[DFT-r2SCAN] NbFeSi (Pnma): computed band gap E_g = 0.00 eV